Compound	Space group	Case	Method	Remark	Result
AlNbO₇Sc₂	Cm	neutral O vacancy (site 2 of 5), 33-atom supercell	HSE06	doubtful: a label or description may not fit the structure that was computed	mean outward displacement of first-shell atoms from the defect site -0.125 Å
INbSe	F4̄3m	-	HSE06	doubtful: the run may have ended in a false, metastable or unconverged electronic or spin state	density of states within about 0.4 eV of the Fermi energy 0.661 states/eV per atom
4Hb-tantalum disulfide	-	N-for-S substitution (site 1 of 2), 1/24 substitution	LDA	-	density of states within about 0.4 eV of the Fermi energy 0.529 states/eV per atom
Al₂MoTi	Imm2	(010) facet, 12.6 Å thick film	OFR2	doubtful: it includes the strain energy of another functional's geometry	specific surface energy 1.96 J/m²
alpha-copper(II) orthovanadate	-	-	PBEsol+DMFT	-	largest local d moment surviving at long times in the paramagnet 0.876 μB; largest instantaneous d-electron local moment 0.963 μB
AlFeIrNb	F4̄3m	(110) facet, 4.3 Å thick film	PBEsol+DMFT	-	largest local d moment surviving at long times in the paramagnet 1.244 μB; largest instantaneous d-electron local moment 2.154 μB; mass enhancement factor 2.038
MgS₃SeZn₃	P3m1	(112̄0) facet, 3.9 Å thick film	LDA	-	ionization potential 6.49 eV
Mo₃SSe₇Ta	P3m1	neutral native S interstitial, 36-atom supercell	rev-vdW-DF2	-	density of states within about 0.4 eV of the Fermi energy 0.292 states/eV per atom